Computed values

compound; case; theory; remark; result
α-cristobalite SiO2(101) terminated by 4.9 non-geminal single silanol groups per nm²; "reaction O-SiMe2(NMe2)* + OH → O-SiMe2(NMeCH2)* + H2O (hydrogen abstraction by a radical; following O-H* + SiMe2(NMe2)2 → O-SiMe2(NMe2)* + HNMe2; the grafted Si is bonded to one O of the surface), lateral cell area of 1.63 nm²"; r2SCAN+rVV10; not checked against measurements; "reaction energy (from the separated reactants to the separated products) -1.06 eV; reaction energy (from the separated reactants to the adsorbed products, before desorption) -1.32 eV; desorption energy of the gaseous product 0.26 eV"
amorphous mixed oxide of indium, gallium and zinc in the atomic proportions 2:1:2; "O atom (of a hydroxyl; neighbours Zn at 2.03 Å (which has 5 O), Zn at 2.10 Å (4 O), In at 2.23 Å (5 O); H at 0.976 Å; 0.98 Å from the defect) at interstitial H (charge +1; as a hydroxyl; nearest metals Zn at 2.5 Å, Zn at 2.6 Å, In at 2.8 Å, Zn at 2.9 Å and Zn at 3.0 Å)"; HSE06 ΔSCF on r2SCAN geometries; "a learned potential made the glass; without the cell's charged background, about 0.2 eV higher per unit of positive charge"; core-level O 1s binding-energy shift (relative to its element's mean in the defect-free film) 2.48 eV